With HSE06 hybrid DFT, we obtain for Te on Si's site next to a vacancy of Si in diamond cubic Si (Fd-3m) (charge -1, spin 1/2, about Cs symmetry, nucleus: Si with 4 Si at 2.36 to 2.37 Å, 6.15 Å from the atom with the most spin, mean of 2 alike) (remark: the isotropic part lacks core polarization) a ²⁹Si isotropic hf coupling (Axx + Ayy + Azz)/3 of -9.45 MHz and an axial component b of the ²⁹Si hyperfine tensor (A∥ = a + 2b) of -1.72 MHz.